DFT results

At the RPBE level, the (0001) surface of Tb2Cu2Te [P-6m2] shows an adsorption energy of N by RPBE of -1.49 eV.
According to DFT-r2SCAN, PrIrGe [P4/nmm] has a density of 10.46 g/cm³, an energy above competing phases of 32 meV/atom and a states at Fermi level of 0.38 per eV per atom.
According to r2SCAN+rVV10, aurous iodide [P42/ncm] has an exfoliation energy of 16.9 meV/Å².
At the r2SCAN+rVV10 level, La2RuTl [P4/mmm] shows a calculated band gap of 0.00 eV.
According to DD-r2SCANH with spin-orbit coupling, KLiCdO2 [C2/m] has a calculated band gap of 4.05 eV.
At the r2SCAN+rVV10 level, Ba2PdO2Cl2 [I4/mmm] shows a formation energy of -2.35 eV/atom.
At the DFT-r2SCAN level, CaNbN2 [R-3m] shows a density of 5.53 g/cm³, a cohesive energy of 5.90 eV/atom and a states at Fermi level of 0.41 per eV per atom.
According to r2SCAN+rVV10, Ra2Pt [Fm-3m] has a volume of 40.1 Å³/atom.